First-principles data

DFT (PBEsol) predicts that FeIr2Rh (space group I-4m2, No. 119) (pressurized to 2 GPa) (remark: without LO-TO splitting) has a highest optical phonon frequency at Γ of 223 cm⁻¹. hybrid DFT (HSE06) predicts that BaLaNO (space group R3m, No. 160) (+1.5% (10-10) biaxial strain, out-of-plane dimension fixed) (remark: without LO-TO splitting) has a highest optical phonon frequency at Γ of 446 cm⁻¹. SevenNet-l3i5 (machine-learned potential) gives LaNi2In (space group R-3m, No. 166) (remark: without LO-TO splitting) a highest optical phonon frequency at Γ of 200 cm⁻¹. MACE-MPA-0 (machine-learned potential) predicts that Al3TaO7 (space group C2221, No. 20) (remark: without LO-TO splitting) has a highest optical phonon frequency at Γ of 972 cm⁻¹. MEAM (force field) predicts that L12 PtNi3 (space group Pm-3m) (+2% biaxial strain in the (110) plane) (remark: without LO-TO splitting) has a highest optical phonon frequency at Γ of 270 cm⁻¹. hybrid DFT (HSE06) predicts that SrYPb4 (space group I-4m2, No. 119) (remark: without LO-TO splitting) has a highest optical phonon frequency at Γ of 126 cm⁻¹. MACE-MPA-0 (machine-learned potential) predicts that YScCu6 (space group P4/mmm) (remark: without LO-TO splitting) has a highest optical phonon frequency at Γ of 241 cm⁻¹. optB88-vdW gives NbIrPb (space group F-43m, No. 216) (remark: without LO-TO splitting) a highest optical phonon frequency at Γ of 167 cm⁻¹. DFT (r2SCAN) predicts that Co2Al2Si (space group P-3m1, No. 164) (-1% uniaxial strain parallel to [0001]) (remark: without LO-TO splitting) has a highest optical phonon frequency at Γ of 411 cm⁻¹. DFT (PBEsol) gives ordered Si0.5Sn0.5 (space group P-4m2, No. 115) (remark: without LO-TO splitting) a highest optical phonon frequency at Γ of 397 cm⁻¹. DFT (r2SCAN) predicts that Rb2LiBi (space group Cmcm, No. 63) (remark: without LO-TO splitting) has a highest optical phonon frequency at Γ of 412 cm⁻¹. MACE-MPA-0 (machine-learned potential) gives InGa3AsBi3 (space group Amm2) (remark: without LO-TO splitting) a highest optical phonon frequency at Γ of 202 cm⁻¹.